{"formula": "fluorinated bixbyite In₂O₃(111) with 3.4 F/nm²", "case": "reaction In* + 3 F* + iPrOH(g) → In vacancy + InF2(OiPr)(g) + HF(g) at a top In atom (originally bonded to 3 O and 3 F), surface unit cell of 1.78 nm²", "xc": "RPBE//r²SCAN+rVV10", "remark": "r2SCAN+rVV10 missed its lab check on which materials etch", "ΔE_overall per atom removed [eV]": 4.15}
{"formula": "aqueous conversion of [Y(C10H12N2O8)(H2O)2]⁻ (dodecahedral, singlet, ligand bound by 2 amine N and 4 carboxyl O) to [Y(C10H12N2O8)(H2O)]⁻ (pentagonal bipyramidal, singlet, ligand bound by 2 amine N and 4 carboxyl O)", "case": "balanced by liquid water; ligand, in any protonation state: ethylenediaminetetraacetate", "xc": "PBE0-D3(BJ)/SMD//B3LYP-D4 with no outer waters", "remark": "not checked against measurements", "ΔG⦵ at 25 °C [kJ mol⁻¹]": 5.1}
{"formula": "tantalum trialuminide (TaAl₃)", "sg": "I4/mmm, no. 139", "case": "D0₂₂, (110)[11̄0] shear, other stress components relaxed", "xc": "RPBE", "remark": "the same calculation in r2SCAN missed its lab check; in r2SCAN an instability sets in before the peak", "ideal shear strength (first maximum of the true stress) [GPa]": 9.62}
{"formula": "WC", "sg": "P-6m2", "case": "WC-type structure, in uniaxial strain normal to (11-20), lateral lattice held", "xc": "r2SCAN meta-GGA", "W-C bond length (most elongated bond of this type) under a tensile strain of 15% [angstrom]": 2.345, "W-C bond length (most elongated bond of this type) under a tensile strain of 18% [angstrom]": 2.378, "W-C bond length (most elongated bond of this type) under a tensile strain of 21% [angstrom]": 2.413, "W-C bond length (most elongated bond of this type) under a tensile strain of 24% [angstrom]": 2.450, "W-C bond length (most elongated bond of this type) under a tensile strain of 27% [angstrom]": 2.487, "W-C bond length (most elongated bond of this type) under a tensile strain of 30% [angstrom]": 2.526}
{"formula": "V2N", "sg": "P-31m", "case": "Pd migration by the vacancy mechanism, on V's site, paired with a vacancy of V", "xc": "optB86b-vdW on r²SCAN geometries", "remark": "not checked against measurements", "solute–vacancy binding energy (positive = attractive) [eV]": 0.46}
{"formula": "SiH₃N(CH₃)₂* splitting into N(CH₃)₂* and SiH₃* on the (112) facet of tetragonal MoSi₂, Si-terminated, with 19.4 Mo per nm² preadsorbed", "case": "1.24 nm² surface supercell", "xc": "r²SCAN+rVV10//rev-vdW-DF2", "remark": "the same calculation in rev-vdW-DF2 missed its lab check on clean surfaces' barriers; the surface itself rearranges; the layer rearranges into a lower form than its reference; an adsorbed state may be short-lived; it may split as it lands; the barrier may be too high, as the path starts above the reactants' lowest state; the layer rearranges into a higher form than its reference, and a lower one may exist", "transition-state energy relative to the adsorbed reactant [eV]": 1.36}
{"formula": "surface step Al(CH3)2(C5H5)* → Al(CH3)(C5H5)* + CH₃* on RhAl(110), Al/Rh-terminated", "xc": "r²SCAN+rVV10//rev-vdW-DF2", "remark": "the same calculation in rev-vdW-DF2 missed its lab check; an adsorbate's ring lies on the surface, and has nearly left its metal", "transition-state energy relative to the adsorbed reactant [eV]": 0.13}
{"formula": "clean GaAs(110) surface after uptake of 3.0 H atoms/nm²", "case": "surface unit cell of 1.35 nm²", "xc": "r²SCAN+rVV10", "remark": "this method missed its lab check on level shifts", "highest occupied energy level in the top half of the slab with respect to vacuum [eV]": -5.10, "conduction band minimum of the slab's upper half relative to vacuum [eV]": -3.91}